First-principles data

According to transition-state theory on r2SCAN+rVV10, the reaction Si2H6 → SiH3* + SiH3* on amorphous HfO2 with 6.7 OH per nm² (1.19 nm² cell, gas at 10 Pa) (remark: this method missed its lab check on sticking probabilities; one patch of a glass that a learned potential made; other bonds change too; the product can fall back, so it assumes a further step that takes 1 s; with estimated vibrations) has a lg(r_net / s⁻¹) per site, competing pathways excluded, T = 150 °C of -7.0, a lg(r_net / s⁻¹) per site, competing pathways excluded, T = 250 °C of -8.3, a lg(r_net / s⁻¹) per site, competing pathways excluded, T = 350 °C of -9.1 and a lg(r_net / s⁻¹) per site, competing pathways excluded, T = 450 °C of -9.7.